Calculated properties

Task: estimate the r2SCAN+rVV10 result for neutral antisite tellurium on the tungsten sublattice (next to 3 S and 3 Te) in W2SSeTe2 (P3m1) (24-atom cell, chemical potentials of the pure elements).
Answer: defect formation energy 4.27 eV